DFT results

We ran r2SCAN + Boltzmann transport with electron-phonon scattering on silver subfluoride (Ag<sub>2</sub>F) (remark: this method missed its lab check on Hall coefficients for a constant mean free path; so anisotropic that a polycrystal's value can lie far from the mean) and found that its ordinary Hall effect (OHE) coefficient in a weak a-axis magnetic field at 295 K (negative for electrons) is -6.16 ×10⁻¹⁰ m³/C, its ordinary Hall resistivity per unit field ρ<sub>H</sub>/B at 295 K for weak B along c (negative for electron-like conduction) is -2.58 ×10⁻¹⁰ m³/C, its ordinary R<sub>H</sub> at 295 K (low-field limit, directional average, negative if electron-like) is -4.96 ×10⁻¹⁰ m³/C and its Hall mobility μ<sub>H</sub> limited by electron-phonon scattering (T = 295 K, from orientationally averaged quantities) is 33 cm²/(V s).

We ran r2SCAN + spin-orbit coupling + Boltzmann transport with a constant mean free path on h-ZrRuP (space group P-62m) (r2SCAN structure) (remark: the same calculation in r2SCAN missed its lab check; a component's sign depends on the scattering that is assumed; so anisotropic that a polycrystal's value can lie far from the mean) and found that its ordinary Hall effect (OHE) coefficient in a weak a-axis magnetic field at 295 K (negative for electrons) is 0.098 ×10⁻¹⁰ m³/C, its ordinary Hall resistivity per unit field ρ<sub>H</sub>/B at 295 K for weak B along c (negative for electron-like conduction) is 20.3 ×10⁻¹⁰ m³/C and its ordinary R<sub>H</sub> at 295 K (low-field limit, directional average, negative if electron-like) is 6.82 ×10⁻¹⁰ m³/C.